crystal; symmetry; case; theory; result
Ge2STe; Pm; +0.8% biaxial strain in the (100) plane; PW91; calculated band gap 0.30 eV
Ge1 Si1 Sn2 Te8; Pmmm, No. 47; -; GGA-PBEsol; volume 31.8 Å³/atom